Computed values

formula  symmetry  system  method  remark  result  measured
trigonal ZrNb$_3$Al$_2$C$_2$  P3m1  -  r2SCAN  -  electronic DOS in a window of about ±0.4 eV centered on the Fermi energy 0.347 states/eV per atom  -
Br3 Cs1 Mg1  P6₃/mmc, #194  -  MACE-MPA-0 (machine-learned potential)  -  average volume per atom 35 Å³ per atom  -
(110)-oriented tetragonal Y$_4$Ag$_3$Zn surface  P4/mmm  film thickness 7.5 Å  HISS  -  theoretical bandgap 0.0 eV  -
monoclinic CsSrN$_9$  C2/c  neutral N vacancy (site 3 of 5), cell size N$_{atoms}$ = 44  PBEsol  -  total magnetic moment per cell 1 μ_B; largest local magnetic moment (spin contribution) 0.150 μ_B  -
In4Al4P3As5  Cm  neutral As-on-Al antisite (next to 2 As and 2 P), 32-atom cell  r2SCAN  -  average outward displacement of the defect's nearest neighbors 0.131 Å; max. displacement of host atoms 0.203 Å  -
(010)-oriented monoclinic WP$_2$ surface  -  film thickness 4.7 Å  r2SCAN  -  average nearest-neighbor distance 2.391 Å; film thickness (nucleus to nucleus) 3.321 Å; shortest interatomic distance 2.214 Å  -
(101)-oriented tetragonal Y$_3$Ge$_2$ surface  P4/mbm  film thickness 7.3 Å  vdW-DF3-opt1  -  electronic DOS in a window of about ±0.2 eV centered on the Fermi energy 1.001 states/eV per atom  -
HfTeSCl2  Cm  -  B1WC  -  optical absorption threshold at 10 per micron 2.477 eV; optical reflectance for 589 nm light 24.01 %; index of refraction at 589 nm 2.912; absorption index k at 589 nm 0.156; index of refraction at 193 nm 1.896; absorption index k at 193 nm 1.199  -
tetragonal Zn$_3$Al  P4/mmm  neutral Zn vacancy (next to 4 Al and 8 Zn), 32-atom supercell, Al-rich conditions  LDA  doubtful: it includes the strain energy of another functional's geometry  formation energy 0.5 eV  -
monoclinic Sr$_2$FeNbO$_6$  P2$_1$/c  neutral O vacancy (site 3 of 3), cell size N$_{atoms}$ = 40  r2SCAN+rVV10  not the ground state  theoretical width of the largest electronic gap close to E$_F$ 0.206 eV; theoretical ε(lowest unoccupied) − ε(highest occupied) 0.000 eV  undoped Sr2FeNbO6 (cubic double perovskite, Fm-3m): band gap = 2.06 eV
(0001)-oriented C40 NbSi$_2$ surface  -  film thickness 13.1 Å  r2SCAN+rVV10  -  work function φ 4.1 eV  NbSi2 (P6222): work function = 4.2 eV
(11$\bar{2}$0)-oriented hexagonal Hf$_4$AuC$_2$P surface  P$\bar{6}$m2  film thickness 5.0 Å  PET-OMAD-S (machine-learned potential)  -  surface energy σ 2.4 J/m2  -
PdSeO3  -  sheet  MS-PBEl  -  EA 4.0 eV  -
trigonal PdNi$_2$  P$\bar{3}$m1  -  PBEsol  -  E$_{form}$ 0.1 eV per atom  -
La3YO6  R-3  Hf substituting for Y (site 1 of 2), 1 in 4  r2SCAN  -  a 10.12 Å; length of lattice vector c 11.75 Å; ⟨d⟩ from the doped site to its 6 NNs 2.105 Å; relative variation of the volume per atom -0.839 %  -
orthorhombic SrLaAgS$_2$Te  Cmcm  -  r2SCAN0  -  theoretical width of the largest electronic gap close to E$_F$ 2.872 eV; theoretical ε(lowest unoccupied) − ε(highest occupied) 2.872 eV  -
cubic Hf$_6$InSb  Pm$\bar{3}$  Pb replacing Sb, sublattice concentration 1/4  HSE06  -  electronic DOS in a window of about ±0.4 eV centered on the Fermi energy 0.821 states/eV per atom  -
(010)-oriented orthorhombic Rh$_3$Zn$_2$Al surface  Cmmm  film thickness 12.6 Å  PBEsol  -  surface energy σ 2.2 J/m2  -
SrGa3Al4  P4/mmm  Ge substituting for Al, 1 in 16  r2SCAN  -  a 4.541 Å; length of lattice vector c 7.868 Å; ⟨d⟩ from the doped site to its 5 NNs 2.656 Å; relative variation of the volume per atom 0.658 %  -
monoclinic In$_4$BSb$_5$  Cm  neutral Sb vacancy (next to 1 B), cell size N$_{atoms}$ = 30  PBEsol  -  electronic DOS in a window of about ±0.4 eV centered on the Fermi energy 0.211 states/eV per atom  -
rhombohedral Hf$_2$Nb$_2$VC$_5$  R$\bar{3}$m  neutral C vacancy (next to 6 Hf), cell size N$_{atoms}$ = 40  r2SCAN+SOC  -  electronic DOS in a window of about ±0.4 eV centered on the Fermi energy 0.364 states/eV per atom  -
monoclinic ZrSe$_3$  P2$_1$/m  Bi replacing Se (site 3 of 3), doped with 16.7% bismuth  rVV10  -  electronic DOS in a window of about ±0.4 eV centered on the Fermi energy 0.396 states/eV per atom  -
(110)-oriented D03 Mg$_3$Pr surface  -  film thickness 5.2 Å  PBEsol  -  average nearest-neighbor distance 3.181 Å; film thickness (nucleus to nucleus) 3.522 Å; shortest interatomic distance 3.160 Å  -
(110)-oriented orthorhombic NbW surface  Amm2  film thickness 7.8 Å  PBEsol  -  work function φ 4.0 eV  -